{"formula": "gas-phase reaction Si(OCH3)3(CH2CH2CH3) + SiH3NHSiH3 → Si(OCH3)2(N(SiH3)2)(CH2CH2CH3) + CH3OH", "case": "second reactant: a molecular model of an imide bridge; surface modeled: silicon nitride", "xc": "transition-state theory with Eckart tunneling on PW6B95-D3(BJ)//ωB97X-D3(BJ)", "remark": "not checked against measurements", "log₁₀[k_∞(100 °C)/(cm³ molec⁻¹ s⁻¹)]": -35.1, "log₁₀[k_∞(200 °C)/(cm³ molec⁻¹ s⁻¹)]": -31.3, "log₁₀[k_∞(300 °C)/(cm³ molec⁻¹ s⁻¹)]": -28.8, "log₁₀[k_∞(400 °C)/(cm³ molec⁻¹ s⁻¹)]": -27.0}
{"formula": "vapor-phase ligand metathesis of BCl3 with AlI3 giving BCl2I and AlClI2", "xc": "transition-state theory with Eckart tunneling on CCSD(T)//ωB97X-D3(BJ)", "remark": "not checked against measurements; overstated, as the saddle lies below the reactants; its basis overbinds saddles with such heavy atoms, so the barrier is probably too low", "log₁₀[k_∞(100 °C)/(cm³ molec⁻¹ s⁻¹)]": -14.4, "log₁₀[k_∞(200 °C)/(cm³ molec⁻¹ s⁻¹)]": -14.5, "log₁₀[k_∞(300 °C)/(cm³ molec⁻¹ s⁻¹)]": -14.6, "log₁₀[k_∞(400 °C)/(cm³ molec⁻¹ s⁻¹)]": -14.6}
{"formula": "homogeneous gas reaction WO2Cl2 + CH4 → W(CH3O)(OH)Cl2 (addition route)", "xc": "transition-state theory with Eckart tunneling on ωB97M-V//ωB97X-D3(BJ)", "remark": "not checked against measurements; needs a change of spin, so may be far slower; may be far slower at low pressure; a path in another spin may be far faster; strong spin-orbit coupling is left out", "singlet-channel log₁₀[k_∞(100 °C)/(cm³ molecule⁻¹ s⁻¹)]": -67.5, "singlet-channel log₁₀[k_∞(200 °C)/(cm³ molecule⁻¹ s⁻¹)]": -56.0, "singlet-channel log₁₀[k_∞(300 °C)/(cm³ molecule⁻¹ s⁻¹)]": -48.4, "singlet-channel log₁₀[k_∞(400 °C)/(cm³ molecule⁻¹ s⁻¹)]": -43.0}
{"formula": "vapor-phase ligand metathesis of AlCl3 with SiH2I2 giving AlCl2I and SiH2ClI", "xc": "transition-state theory with Eckart tunneling on ωB97M-V//ωB97X-D3(BJ)", "remark": "not checked against measurements", "log₁₀[k_∞(100 °C)/(cm³ molec⁻¹ s⁻¹)]": -20.5, "log₁₀[k_∞(200 °C)/(cm³ molec⁻¹ s⁻¹)]": -19.3, "log₁₀[k_∞(300 °C)/(cm³ molec⁻¹ s⁻¹)]": -18.5, "log₁₀[k_∞(400 °C)/(cm³ molec⁻¹ s⁻¹)]": -17.9}